Crystal & Space group & Theory & Formation energy [eV per atom] \\
\hline
Mo$_{13}$N$_{24}$ & R$\bar{3}$m & r²SCAN+rVV10 & -0.51 \\
PrPdTl & P$\bar{6}$2m & r2SCAN & -0.71 \\
V$_{2}$WS$_{4}$ & P$\bar{1}$ & r2SCAN & -1.07 \\
KTaAs$_{2}$ & P$\bar{4}$m2 & r²SCAN+rVV10 & -0.17 \\